Computed values

crystal & system & method & remark & result \\
\hline
the aqueous equilibrium [Ge(C6H4O2)(OH)2(H2O)] ⇌ [Ge(C6H4O2)(OH)3]⁻ + H⁺ & ligand, in any protonation state: catecholate & PBE0-D3(BJ)/SMD//B3LYP-D4 with 12 explicit outer waters & the same calculation in ωB97M-V/SMD missed its lab check; the method's mean absolute error on like measurements is 2.2 log units & acidity constant pK_a at 25 °C 2.3 \\
aqueous equilibrium [Ce(NH3)(H2O)8]³⁺ ⇌ [Ce(NH3)(OH)(H2O)6]²⁺ + H2O + H⁺ & - & ωB97M-V/SMD//B3LYP-D4 with no outer waters and a literature proton hydration energy & this method missed its lab check; the method's mean absolute error on like measurements is 4.1 log units & acidity constant pK_a at 25 °C 6.8; standard molar Gibbs energy of reaction at 25 °C 38.9 kJ mol⁻¹ \\
aqueous acid–base equilibrium [Nb(C4H4O6)(OH)3(H2O)] ⇌ [NbO(C4H4O6)(OH)2]⁻ + H⁺ + H2O & ligand, in any protonation state: L-tartrate & r2SCAN-D4/SMD//B3LYP-D4 with no outer waters and a literature proton hydration energy & the same calculation in ωB97M-V/SMD missed its lab check; the method's mean absolute error on like measurements is 4.0 log units & acidity constant pK_a at 25 °C 2.5 \\
[Co(C2H7NO)(H2O)4]2+ = [Co(C2H7NO)(OH)(H2O)3]+ + H+ (aqueous) & ligand, in any protonation state: ethanolamine & r2SCAN-D4/SMD//B3LYP-D4 with 12 explicit outer waters & the same calculation in ωB97M-V/SMD missed its lab check; the method's mean absolute error on like measurements is 2.6 log units & acidity constant pK_a at 25 °C 4.6 \\
aqueous acid–base equilibrium [Sb(H2PO4)(OH)2(H2O)2] ⇌ [Sb(HPO4)(OH)2(H2O)]⁻ + H⁺ + H2O & ligand, in any protonation state: phosphate & r2SCAN-D4/SMD//B3LYP-D4 with 12 explicit outer waters & the same calculation in ωB97M-V/SMD missed its lab check; the method's mean absolute error on like measurements is 2.6 log units & acidity constant pK_a at 25 °C -1.0 \\
the aqueous equilibrium [In(HSO4)(H2O)5]²⁺ ⇌ [In(SO4)(H2O)5]⁺ + H⁺ & ligand, in any protonation state: sulfate & LC-ωPBE-D3(BJ)/SMD//B3LYP-D4 with no outer waters and a literature proton hydration energy & the same calculation in ωB97M-V/SMD missed its lab check; the method's mean absolute error on like measurements is 4.1 log units & acidity constant pK_a at 25 °C -6.9 \\
Cu(H2O)4+ = Cu(OH)(H2O) + 2 H2O + H+ (aqueous) & - & r2SCAN-D4/SMD//B3LYP-D4 with no outer waters and a literature proton hydration energy & the same calculation in ωB97M-V/SMD missed its lab check; the method's mean absolute error on like measurements is 4.0 log units & acidity constant pK_a at 25 °C 5.3 \\
acid dissociation C2H3O2S⁻ ⇌ C2H2O2S²⁻ + H⁺ in aqueous solution & ligand, in any protonation state: thioglycolate & PBE0-D3(BJ)/SMD//B3LYP-D4 with no outer waters and a literature proton hydration energy & the same calculation in ωB97M-V/SMD missed its lab check; the method's mean absolute error on like measurements is 3.8 log units & acidity constant pK_a at 25 °C 21.0 \\
formation of neutral [VO(C2O4)(OH)(H2O)2] and H⁺ from the [VO(C2HO4)(OH)(H2O)2]⁺ cation in water & ligand, in any protonation state: oxalate & ωB97M-V/SMD//B3LYP-D4 with 12 explicit outer waters plus a DLPNO-CCSD(T) correction found without them & the same calculation in ωB97M-V/SMD missed its lab check; the method's mean absolute error on like measurements is 1.9 log units; a species often fell apart among outer waters & acidity constant pK_a at 25 °C -4.6 \\
dissociation of aqueous [WO2Cl2(H2O)2] into H⁺ and [WO2Cl2(OH)(H2O)]⁻ & - & PBE0-D3(BJ)/SMD//B3LYP-D4 with 12 explicit outer waters & the same calculation in ωB97M-V/SMD missed its lab check; the method's mean absolute error on like measurements is 2.2 log units & acidity constant pK_a at 25 °C -3.1 \\
formation of neutral [PdCl(OH)(H2O)2] and H⁺ from the [PdCl(H2O)3]⁺ cation in water & - & ωB97M-V/SMD//B3LYP-D4 with 12 explicit outer waters & this method missed its lab check; the method's mean absolute error on like measurements is 1.6 log units & acidity constant pK_a at 25 °C 4.7; standard molar Gibbs energy of reaction at 25 °C 26.7 kJ mol⁻¹ \\
reaction [Y(HO2)2(H2O)5]⁺ ⇌ [Y(HO2)2(OH)(H2O)3] + H2O + H⁺ in aqueous solution & ligand, in any protonation state: peroxide & ωB97M-V/SMD//B3LYP-D4 with 12 explicit outer waters & this method missed its lab check; the method's mean absolute error on like measurements is 1.6 log units & acidity constant pK_a at 25 °C 8.5; standard molar Gibbs energy of reaction at 25 °C 48.3 kJ mol⁻¹ \\
the aqueous equilibrium [In(NH3)2(H2O)4]³⁺ ⇌ [In(NH3)2(OH)(H2O)3]²⁺ + H⁺ & - & ωB97M-V/SMD//B3LYP-D4 with no outer waters and a literature proton hydration energy & this method missed its lab check; the method's mean absolute error on like measurements is 4.1 log units & acidity constant pK_a at 25 °C -0.2; standard molar Gibbs energy of reaction at 25 °C -1.4 kJ mol⁻¹ \\
the aqueous equilibrium [Zn(C6H5N3)(H2O)5]²⁺ ⇌ [Zn(C6H4N3)(H2O)5]⁺ + H⁺ & ligand, in any protonation state: benzotriazole & PBE0-D3(BJ)/SMD//B3LYP-D4 with 12 explicit outer waters & the same calculation in ωB97M-V/SMD missed its lab check; the method's mean absolute error on like measurements is 2.2 log units & acidity constant pK_a at 25 °C 2.5 \\
aqueous acid–base equilibrium [GeF2(OH)2(H2O)2] ⇌ [GeF2(OH)3]⁻ + H⁺ + H2O & - & ωB97M-V/C-PCM//B3LYP-D4 with no outer waters and a literature proton hydration energy & the same calculation in ωB97M-V/SMD missed its lab check & acidity constant pK_a at 25 °C -6.8 \\
the aqueous equilibrium [Si(H3SiO4)(OH)3] ⇌ [Si(H2SiO4)(OH)3]⁻ + H⁺ & ligand, in any protonation state: silicate & PBE0-D3(BJ)/SMD//B3LYP-D4 with no outer waters and a literature proton hydration energy & the same calculation in ωB97M-V/SMD missed its lab check; the method's mean absolute error on like measurements is 4.1 log units & acidity constant pK_a at 25 °C 11.9 \\